Calculated properties

[r2SCAN+rVV10] AuBaLaS₃ in Pnma, no. 62: electron mass (along b) = 0.67 m_e, electron mass (along a) = 1.4 m_e, electron mass (along c) = 1.7 m_e
[r2SCAN+rVV10] ordered Cs₀.₅Na₀.₅SnBr₃ in R3, no. 146: electron mass (in the ab plane) = 0.89 m_e, electron mass (along c) = 0.40 m_e
[r2SCAN+rVV10] C₆H₈NO₃P in P2₁, no. 4: electron mass (at 5° from a) = 2.1 m_e, electron mass (along b) = 3.5 m_e, electron mass (at 5° from the normal to the ab plane) = 4.1 m_e
[r²SCAN] K₄MgN₈U₃ in R3̄m, no. 166: electron mass (in the ab plane) = 2.7 m_e, electron mass (along c) = 3.4 m_e
[r²SCAN] H₅KMgNa₂ in Immm, no. 71: electron mass (along c) = 0.45 m_e, electron mass (along a) = 0.52 m_e, electron mass (along b) = 0.85 m_e
[r2SCAN+rVV10] AgBrCl₂Cu in P1̄, no. 2: electron mass (at 15° from [1−10]) = 9.1 m_e, electron mass (at 14° from [10−1]) = 15 m_e
[r²SCAN] Li₂Mn₃PuS₆ in C2/m, no. 12: electron mass (at 8° from [101]) = 2.9 m_e, electron mass (at 9° from [10−1]) = 5.5 m_e, electron mass (along b) = 17 m_e
[r2SCAN+rVV10] CdK₂Sb₂Sr in Pmc2₁, no. 26: electron mass (along a) = 0.11 m_e, electron mass (along c) = 0.17 m_e, electron mass (along b) = 0.23 m_e